Simulation summary

| Crystal | Symmetry | experiment | Functional | Electronic part of the relative permittivity at the r²SCAN level |
|---|---|---|---|---|
| AlN | R-3m | AlN (P63mc): electronic permittivity 4.6 | r²SCAN | 20.06 |